W at the bcc Mo Σ5 (310)[001] symmetric tilt GB, solute at the Mo site with the most free volume, 1 atom per 0.78 nm² | r2SCAN (remark: this method missed its lab check) | impurity segregation energy with respect to the substitutional position in bulk Mo (negative = attractive) 0.13 eV
Ru at the Mo(110)/TiN(001) coincidence interface, one solute atom per 0.84 nm², with TiN strained -1.9% and -4.1% to fit a 12:10 surface-cell match at 26.2° rotation | r2SCAN (remark: not checked against measurements; an idealized interface, with no sites tried inside the TiN) | segregation energy at the most stable site, relative to a substitutional site in bulk Mo (negative = favorable segregation) -0.84 eV